Computed values

InV4C2Sb in P-6m2, no. 187, substitutional Zn impurity at the In site, 1 in 4 by N12 (remark: doubtful: it includes the strain energy of another functional's geometry) => substitution energy 0.06 eV
triclinic bismuth niobate, substitutional Mo impurity at the Nb site (site 2 of 2), 1 in 4 by r2SCAN+D3(BJ)-ATM => substitution energy 3.46 eV
Tl3SCl in C2/m, no. 12, substitutional In impurity at the Tl site (next to 3 S), 1 in 18 by rVV10 => substitution energy -0.07 eV
SnSi5C6 in Pmm2, no. 25, substitutional Bi impurity at the Sn site, 1 in 6 by r2SCAN-L (remark: doubtful: it includes the strain energy of another functional's geometry) => substitution energy 2.88 eV
CsNaSb in I4/mmm, As substituting for Sb, 1 in 10 by DFT-r2SCAN => substitution energy 0.17 eV
A15 Ta3Au in Pm-3n, Mo substituting for Ta, 1 in 24 by DFT-r2SCAN => substitution energy 0.13 eV
Pb2AgClBr4 in C2/m, no. 12, substitutional In impurity at the Pb site, 1 in 6 by DFT-HSE06 (remark: doubtful: it includes the strain energy of another functional's geometry) => substitution energy 1.14 eV
PtSi2 in Pnnm, Al substituting for Si, 1 in 16 by PET-OMat-S (machine-learned potential) => substitution energy -0.14 eV
ferroelectric lithium tantalate in R3c, no. 161, substitutional Sc impurity at the Li site, 1 in 8 by optB88-vdW (remark: doubtful: it includes the strain energy of another functional's geometry) => substitution energy -0.22 eV
Ta5MoN6 in P31m, P substituting for N (next to 5 Ta), 1 in 18 by DFT-PBEsol => substitution energy 4.17 eV
In2CuAuTe4 in I-4, no. 82, substitutional Cd impurity at the Au site, 1 in 5 by DFT-HSE06 (remark: doubtful) => substitution energy -0.02 eV
TiZr2Pb3O9 in Amm2, no. 38, substitutional Sb impurity at the Zr site, 1 in 4 by DFT-r2SCAN => substitution energy 7.80 eV
Au2Nb in P6/mmm, no. 191, substitutional Li impurity at the Nb site, 1 in 9 by DFT-PBEsol (remark: doubtful) => substitution energy 0.16 eV
CaF2 in Pnma, Pb substituting for Ca, 1 in 8 by DFT-HSE06 (remark: doubtful: it includes the strain energy of another functional's geometry) => substitution energy 5.17 eV
Ga3InN2As2 in Pm, no. 6, substitutional Sn impurity at the As site (next to 3 Ga and 1 In), 1 in 8 by SevenNet-l3i5 (machine-learned potential) => substitution energy 1.34 eV
Zr2HfSe3Te3, substitutional Br impurity at the Te site (site 3 of 3) in a sheet, 1 in 9 by vdW-DF3-opt2 (remark: doubtful: it includes the strain energy of another functional's geometry) => substitution energy -1.20 eV